| formula | system | functional | remark | result |
|---|---|---|---|---|
| amorphous multicomponent oxide with In, Ga and Zn cations in a mole ratio of 2:1:2 | O atom (bonded to 1 In, 1 Ga and 2 Zn at 1.85 to 2.15 Å), defect-free, quenched sample 4 | r2SCAN meta-GGA | such values missed their lab check; a learned potential made the glass | ¹⁷O quadrupole coupling constant (C_Q) -2.96 MHz; electric-field-gradient (EFG) asymmetry η 0.08 |
| a-InGaO (In:Ga = 1:5) | O atom (bonded to 2 In and 2 Ga; 3.66 Å from the defect) at an O vacancy (charge +2; the missing O was bonded to 3 Ga; nearest metals Ga at 2.0 Å, Ga at 2.1 Å, Ga at 2.5 Å, In at 3.0 Å and Ga at 3.3 Å) | HSE06 on r2SCAN geometries | such values missed their lab check; a learned potential made the glass | ¹⁷O quadrupole coupling constant (C_Q) 2.02 MHz |
| amorphous In-Ga-Zn oxide (In:Ga:Zn = 2:1:3) | O atom (bonded to 2 In and 1 Ga; 3.06 Å from the defect) at an O vacancy holding one H (charge -1; as H on metal; the missing O was bonded to 1 In, 1 Ga and 2 Zn; nearest metals In at 1.9 Å, Ga at 1.9 Å, Zn at 2.4 Å, Zn at 2.4 Å and Zn at 3.4 Å) | LAK on r2SCAN geometries | such values missed their lab check; a learned potential made the glass; it may ionize in a larger cell; metals trap two of the electrons, and in HSE06 such forms are almost never as stable as charge +1 | ¹⁷O quadrupole coupling constant (C_Q) 4.07 MHz |
| InGaZnO4 in the amorphous phase | O atom (bonded to 3 Ga; 2.86 Å from the defect) at interstitial H (charge -1; as H on metal; nearest metals Zn at 1.7 Å, Ga at 1.7 Å, Zn at 2.7 Å, Ga at 3.2 Å and Ga at 3.2 Å) | r2SCAN meta-GGA | such values missed their lab check; a learned potential made the glass; usually not the lowest form at this charge | ¹⁷O quadrupole coupling constant (C_Q) 3.39 MHz; electric-field-gradient (EFG) asymmetry η 0.44 |
| amorphous multicomponent oxide with In, Ga and Zn cations in a mole ratio of 5:1:6 | O atom (bonded to 1 In and 3 Zn at 1.96 to 2.22 Å), defect-free, quenched sample 3 | HSE06 on r2SCAN geometries | such values missed their lab check; a learned potential made the glass | ¹⁷O quadrupole coupling constant (C_Q) -1.39 MHz |
| amorphous Ga2O3 | O atom (neighbours Ga at 1.86 Å (which has 5 O), Ga at 1.89 Å (4 O), Ga at 1.91 Å (5 O); 2.31 Å from the defect) at an O vacancy (charge +2; the missing O was bonded to 4 Ga; nearest metals Ga at 1.9 Å, Ga at 2.1 Å, Ga at 2.4 Å, Ga at 2.6 Å and Ga at 3.1 Å) | LAK on r2SCAN geometries | such values missed their lab check; a learned potential made the glass | ¹⁷O quadrupole coupling constant (C_Q) 5.14 MHz; electric-field-gradient (EFG) asymmetry η 0.08 |
| amorphous multicomponent oxide with In, Ga and Zn cations in a mole ratio of 2:1:1 | O atom (bonded to 4 In; to 3 In without the defect; 3.02 Å from the defect) at an O vacancy (charge 0; the missing O was bonded to 2 In and 1 Ga; nearest metals In at 1.6 Å, In at 1.8 Å, In at 2.7 Å, Ga at 2.8 Å and Ga at 3.4 Å) | r2SCAN meta-GGA | such values missed their lab check; a learned potential made the glass; the sign means little, as η is near 1 | ¹⁷O quadrupole coupling constant (C_Q) -1.74 MHz; electric-field-gradient (EFG) asymmetry η 0.96 |
| a-InZnO (In:Zn = 5:1) | O atom (bonded to 4 In; 2.52 Å from the defect) at an O vacancy holding two H (charge 0; as two H on metals; the missing O was bonded to 3 In; nearest metals In at 2.0 Å, In at 2.1 Å, In at 2.3 Å, In at 2.8 Å and In at 3.3 Å) | HSE06 on r2SCAN geometries | such values missed their lab check; a learned potential made the glass | ¹⁷O quadrupole coupling constant (C_Q) 1.99 MHz |